| Formula | Case | Functional | Remark | E$_{m}$ (long-range, from the deepest site), q = +1 [eV] |
|---|---|---|---|---|
| interstitial hydrogen in amorphous indium tin zinc oxide (In:Sn:Zn = 1:1:1) | mean of the samples | HSE06 (relaxed in HSE06) | a learned potential made the glass; the activation energy is too high, to judge by measurements on In-Ga-Zn oxides | 1.41 |